r2SCAN+rVV10 gives the reaction N-H* + ZrCp(NMe2)3 → N-Zr(C5H5)(NMe2)2* + HNMe2 (ZrCp(NMe2)3 = (cyclopentadienyl)tris(dimethylamido)zirconium) on amorphous Si3N4 surface with 4.3 NH2 nm⁻² and 4.3 NH nm⁻² (1.16 nm² periodic slab model) (remark: not checked against measurements; its edge-sharing tetrahedra may be unusually reactive; one patch of a glass that a learned potential made; the slab has a lower form) a final-state energy with products adsorbed, relative to reactants at infinite separation of -1.10 eV, a reaction energy from the separated reactants to the separated products of -0.82 eV and a desorption energy of the gaseous by-product of 0.28 eV.